First-principles data

Calculations on hexagonal ordered W0.5Mo0.5SeTe [P-6m2] (under biaxial strain of -0.75% in the (0001) plane) with PBE+D3(BJ) (remark: doubtful) yield an electron band mass of 0.43 m_0.